- CaLaPd5Ge2 in P4/mmm: r²SCAN field gradient Vzz (Ca) -1.50 ×10²¹ V/m², field gradient's asymmetry (Ca) 0.00, quadrupole coupling size (Ca) 1.48 MHz, highest NQR line (Ca) 0.317 MHz, field gradient Vzz (La) -0.35 ×10²¹ V/m², field gradient's asymmetry (La) 0.00
- RhCe2N3 in Immm: r²SCAN unscreened plasma energy of free electrons 1.83 eV, least unscreened plasma energy over polarisations 0.43 eV, lowest plasmon 12.70 eV, plasmonic quality −ε1/ε2 at 633 nm 0.03, sunlight absorbed by an opaque piece 55 %, daylight through a 10 nm film 42 %